Computed values

LaAgCdAs$_{2}$ (P3m1), on the lattice of LaAgCdP2
functional: DD-r2SCANH
theoretical E$_{g}$: 1.07 eV